Calculated properties

Q: What does ωB97X-D3(BJ) give for the pre-reaction complex of the gas-phase ligand exchange RhCl(CO)2 + SiF4 → RhF(CO)2 + SiClF3 (singlet state)?
A: The Si-Cl distance (bond that the reaction forms) is 3.10 Å and the Si-Cl Mayer bond order (bond that the reaction forms) is 0.14.

Q: What does one-shot HSE06 on r²SCAN+rVV10 orbitals and geometries give for a substrate-free Hf0.5Zr0.5O2 film with a thickness of 6 cation layers, cut parallel to the (111) plane of the polar Pca21 crystal (polar axis c, Hf and Zr in alternate planes, 1×2 cell, with 2 × (OH⁻ added on the positive face and H⁺ added on the negative face), doped with 1 Si for Hf per 91 Å² cell, dopants in the outermost cation layer at the polarization's negative face) (remark: not checked against measurements)?
A: The solution energy (taking up α-cristobalite and giving off monoclinic HfO2) is 0.835 eV per Si.

Q: What does DFT-PBEsol give for the band of the antisymmetric C-H stretch of CH3 bonded to Si (2 modes per cell) at the reacting site before the step SiMe3* → SiMe2* + Me* (earlier: SiMe3(NMe2) dissociates at its bond to NMe2) on pristine Ru(0001) (computational cell 1.0 nm² in area)?
A: The mean length of the stretching bonds is 1.103 Å.

Q: What does DFT-HSE06 give for C on O's site next to Ti on Hf's site in HfO2 in Pca21 (charge -1, spin 1/2, on the O site with 3 Hf at a mean 2.10 Å, about C1 symmetry, nucleus: Hf with 6 O at 2.03 to 2.29 Å and 1 C at 2.25 Å, 2.25 Å from the atom with the most spin) (remark: hardly checked against measurements for such a metal; this charge is never the stable one; the electron may be partly the host's own; the isotropic part lacks core polarization)?
A: The isotropic ¹⁷⁷Hf hyperfine coupling a is -5.94 MHz and the axial ¹⁷⁷Hf hyperfine coupling b (A∥ = a + 2b) is 1.15 MHz.

Task: estimate the DFT-r2SCAN result for a Ru substitutional on Ga in CuAu-type InGaAs2 (spin-polarized, total moment 0 μB at charge state +1 and 1 μB at charge state 0) (remark: one charge would lose its carrier to a band; such values missed their lab check).
Answer: relaxation energy (charge +1, from the geometry of charge 0) 0.15 eV, Huang Rhys factor (charge +1, from the geometry of charge 0) 12, effective phonon energy (charge +1, along the +1/0 configuration coordinate) 11 meV, relaxation energy (charge 0, from the geometry of charge +1) 0.14 eV, Huang Rhys factor (charge 0, from the geometry of charge +1) 11 and effective phonon energy (charge 0, along the +1/0 configuration coordinate) 11 meV

Task: estimate the PBEsol on r²SCAN geometries result for a Be substitutional on vanadium in vanadium nitride in P-6m2, hexagonal (remark: not checked against measurements; a structure wasn't relaxed in its final electronic state).
Answer: solution energy (against bulk Be and bulk V) 3.60 eV

Task: estimate the HSE06 on r²SCAN geometries result for an O atom (bonded to 3 In; 3.09 Å from the defect) at interstitial H (charge -1; as a hydroxyl; nearest metals In at 2.5 Å, In at 2.5 Å, In at 2.6 Å, In at 2.9 Å and In at 2.9 Å) in indium zinc oxide (amorphous, 5 In per 1 Zn) (remark: such values missed their lab check; a learned potential made the glass; the structure isn't a minimum in HSE06; it may ionize in a larger cell; metals trap two of the electrons, and in HSE06 such forms are almost never as stable as charge +1; includes a lasting rearrangement of the glass).
Answer: quadrupole coupling C_Q of ¹⁷O 5.65 MHz

Task: estimate the r²SCAN on r²SCAN+rVV10 geometries result for a free-standing (-111) slab of monoclinic (P21/c) HfO2 with 6 cation layers (2 H2O per face per 44 Å² cell, 2 Gd_Hf and 1 O vacancy, second-layer cation dopants) (remark: the same calculation in r2SCAN+rVV10 missed its lab check).
Answer: segregation energy from the film's middle (negative if favorable) -0.275 eV per Gd

Task: estimate the PBE0-D3(BJ)//ωB97X-D3(BJ) result for the gas-phase dissociative ionization e⁻ + YCl2(OtBu) → YCl2⁺ + OtBu + 2 e⁻ (remark: not checked against measurements).
Answer: thermochemical threshold energy at 0 K 11.55 eV

Q: What does DD-PBE0 on HSE06 geometries give for Ag on Ga's site in beta-Ga2O3 in C2/m (charge 0, spin 1, on the Ga site with 6 O at a mean 2.00 Å, about Cs symmetry)?
A: The net spin on all the Ag atoms is 0.86 electrons, the net spin on all the Ga atoms is 0.00 electrons and the net spin on all the O atoms is 1.14 electrons.

Task: estimate the r²SCAN on r²SCAN+rVV10 geometries result for a C atom (in CH3Al; bonded to 3 H and Al) of the adsorbed product of the step AlMe2* → AlMe* + Me* (earlier: AlMe3 monomer dissociates at its bond to Me) on bare Ta(110) surface (adsorption density 0.81 nm⁻²) (remark: the product may have lower forms).
Answer: Bader charge of C (ground state) -0.75 e

Task: estimate the DFT-HSE06 result for a Si dangling bond (backed by three N) with the Si replaced by Al, near the interface of Si3N4 on the polar faces of GaN (1.0 Å inside the a-Si3N4 layer, measured from interface 2 with the N-face (000-1) of GaN) (remark: one site in one model).
Answer: net spin moment (charge state 0) 0.00 μB, length of the Al atom's shortest bond, to N (charge state 0) 1.850 Å and intrinsic atomic orbital (IAO) charge of the Al atom (charge state 0) 1.13 e

Task: estimate the ωB97M-V/SMD//B3LYP-D4 result for the initial intermediate of water attack, assisted by NH3, on the Si-Ge bond in SiH2(OH)-GeH3, a cluster model for SiGe, in aqueous solution (3 further explicit waters, etchant at 1 mol/L, associative path; at this point: adduct).
Answer: Si-Ge Wiberg bond order (bond to the leaving group) 0.91, intrinsic atomic orbital charge on the central Si 0.93 e and intrinsic atomic orbital charge on the leaving Ge 0.10 e

Task: estimate the rev-vdW-DF2 result for AlH(CH3)F adsorbed on Al/Ru-terminated RuAl(110) (remark: this method missed its lab check; some starts fell apart, so it may be short-lived).
Answer: adsorption energy (negative if bound) -2.78 eV and formation energy (against Al(s), CH4(g), HF(g) and H2(g)) -3.06 eV

Q: What does HSE06 on r²SCAN geometries give for an In atom (bonded to 6 O; 2.54 Å from the defect) at interstitial H (charge -1; as a hydroxyl; nearest metals In at 2.5 Å, Ga at 2.7 Å, In at 2.8 Å, In at 2.8 Å and Ga at 2.9 Å) in indium gallium oxide (amorphous, 2 In per 1 Ga) (remark: such values missed their lab check, which had only other elements; a learned potential made the glass; it may ionize in a larger cell; metals trap two of the electrons, and in HSE06 such forms are almost never as stable as charge +1; includes a lasting rearrangement of the glass)?
A: The quadrupole coupling C_Q of ¹¹⁵In is 129 MHz.

Q: What does RPBE give for B2H6 adsorbed on bare Cu(100) (coverage 0.99 per nm², intact) (remark: the same calculation in r2SCAN+rVV10 missed its lab check)?
A: The adsorption energy (negative if bound) is -0.02 eV.